{"formula": "tetragonal (P42/nmc) HfO2 co-doped with 6.25 at.% Mg and 6.25 at.% Mo (cation basis)", "case": "stress-free, Hf28Mg2Mo2O64 SQS supercell, one configuration", "xc": "HSE06 on r2SCAN+rVV10 geometries", "remark": "the same calculation in r2SCAN+rVV10 missed its lab check; the tetragonal cell is distorted, and is tetragonal only on average", "energy relative to the polar Pca21 phase [meV per formula unit]": 15.3}
{"formula": "antipolar orthorhombic (Pbca) Hf0.5Zr0.5O2 with Sc on 6.25% of the cation sites and Cl on 3.12% of the anion sites", "case": "stress-free, one quasi-random Hf15Zr15Sc2O62Cl2 cell", "xc": "DFT (LDA)", "remark": "not checked against measurements", "energy relative to the polar Pca21 phase [meV per formula unit]": -17.6}
{"formula": "tetragonal phase of ZrO2 (space group P42/nmc) with N and F substituted on 1.56% and 1.56% of the anion sites, respectively", "case": "Zr32O62NF periodic cell, no epitaxial constraint, relaxed lattice", "xc": "DFT-PBEsol", "remark": "the same calculation in r2SCAN+rVV10 missed its lab check", "energy relative to the polar Pca21 phase [meV per formula unit]": 30.6}
{"formula": "Sc/Cl co-doped ZrO2 (antipolar o-phase, Pbca, 3.12% Sc on cation sites, 1.56% Cl on anion sites)", "case": "stress-free, Zr31ScO63Cl SQS supercell, one configuration", "xc": "DFT-r2SCAN", "remark": "not checked against measurements", "energy relative to the polar Pca21 phase [meV per formula unit]": -10.9}
{"formula": "Pbca-type antipolar HfO2 with a cation-site Y fraction of 12.5% and a compensating O-site vacancy fraction of 3.12%, dopants filled successively into adjacent cation planes normal to the polar-phase b axis", "case": "Hf28Y4O62 periodic cell, no epitaxial constraint, relaxed lattice", "xc": "HSE06 on r2SCAN+rVV10 geometries", "remark": "not checked against measurements", "energy relative to the polar Pca21 phase [meV per formula unit]": 1.3}